According to r2SCAN, self-diffusion along the symmetric tilt grain boundary of hcp Ti (boundary plane (11-21), tilt axis [1-100]) (remark: this method missed its lab check; not relaxed in its magnetic state; may depend on the cell's width) has an Em^SIA along [11-2-6] for Ti of 0.50 eV.